Computed values

When the O atom (of those within 4 Å) whose 1s level changes most at an O vacancy holding two H (charge 0) in amorphous InGaZnO4 is calculated with r²SCAN (remark: such values missed their lab check; a learned potential made the glass; some sites aren't minima in HSE06; some sites include a lasting rearrangement of the glass), the ¹⁷O NMR quadrupolar coupling magnitude abs(C_Q), averaged over 15 sites is 3.97 MHz, the lower end of the range of ¹⁷O C_Q magnitudes across 15 sites is 1.64 MHz, the maximum absolute nuclear quadrupole coupling constant C_Q of oxygen-17 among 15 sites is 5.23 MHz and the 1σ dispersion in the magnitude of C_Q (e²qQ/h) for ¹⁷O over 15 sites is 1.10 MHz.
We ran HSE06 on r2SCAN geometries on the O atom (of those within 4 Å) whose 1s level changes most at an O vacancy (charge +2) in amorphous mixed oxide of indium, gallium and zinc in the atomic proportions 2:3:1 (remark: such values missed their lab check; a learned potential made the glass; some sites include a lasting rearrangement of the glass) and found that its ¹⁷O NMR quadrupolar coupling magnitude abs(C_Q), averaged over 7 sites is 4.40 MHz, its lower end of the range of ¹⁷O C_Q magnitudes across 7 sites is 3.06 MHz, its maximum absolute nuclear quadrupole coupling constant C_Q of oxygen-17 among 7 sites is 5.68 MHz and its 1σ dispersion in the magnitude of C_Q (e²qQ/h) for ¹⁷O over 7 sites is 1.00 MHz.
When the O atom (of those within 4 Å) whose 1s level changes most at interstitial H (charge -1) in amorphous In-Ga-Zn oxide (In:Ga:Zn = 4:1:1) is calculated with r²SCAN (remark: such values missed their lab check; a learned potential made the glass; some sites aren't minima in HSE06; some sites include a lasting rearrangement of the glass; most sites probably have a lower form), the ¹⁷O NMR quadrupolar coupling magnitude abs(C_Q), averaged over 16 sites is 3.49 MHz, the lower end of the range of ¹⁷O C_Q magnitudes across 16 sites is 1.50 MHz, the maximum absolute nuclear quadrupole coupling constant C_Q of oxygen-17 among 16 sites is 6.17 MHz, the 1σ dispersion in the magnitude of C_Q (e²qQ/h) for ¹⁷O over 16 sites is 1.47 MHz, the mean magnitude of the ¹⁷O quadrupolar coupling constant C_Q over the 3 sites coordinated by 2 In and 1 Zn is 3.14 MHz and the size of the quadrupole coupling C_Q of ¹⁷O (mean over the 3 sites where it's bonded to 4 In) is 2.67 MHz.
We ran HSE06 on r2SCAN geometries on the O atom (of those within 4 Å) whose 1s level changes most at an O vacancy holding one H (charge +1) in Ga-Zn-O in the amorphous phase (Ga:Zn at. ratio 1:2) (remark: such values missed their lab check; a learned potential made the glass; some sites include a lasting rearrangement of the glass) and found that its ¹⁷O NMR quadrupolar coupling magnitude abs(C_Q), averaged over 5 sites is 3.48 MHz, its lower end of the range of ¹⁷O C_Q magnitudes across 5 sites is 1.67 MHz, its maximum absolute nuclear quadrupole coupling constant C_Q of oxygen-17 among 5 sites is 6.16 MHz and its 1σ dispersion in the magnitude of C_Q (e²qQ/h) for ¹⁷O over 5 sites is 1.88 MHz.
We ran r²SCAN on the O atom (of those within 4 Å) whose 1s level changes most at an O vacancy (charge 0) in amorphous mixed oxide of indium, gallium and zinc in the atomic proportions 1:2:1 (remark: such values missed their lab check; a learned potential made the glass; some sites include a lasting rearrangement of the glass) and found that its ¹⁷O NMR quadrupolar coupling magnitude abs(C_Q), averaged over 16 sites is 4.83 MHz, its lower end of the range of ¹⁷O C_Q magnitudes across 16 sites is 2.44 MHz, its maximum absolute nuclear quadrupole coupling constant C_Q of oxygen-17 among 16 sites is 6.24 MHz, its 1σ dispersion in the magnitude of C_Q (e²qQ/h) for ¹⁷O over 16 sites is 1.26 MHz, its mean magnitude of the ¹⁷O quadrupolar coupling constant C_Q over the 4 sites coordinated by 2 Ga and 1 Zn is 5.59 MHz and its size of the quadrupole coupling C_Q of ¹⁷O (mean over the 4 sites where it's bonded to 1 In, 1 Ga and 1 Zn) is 4.70 MHz.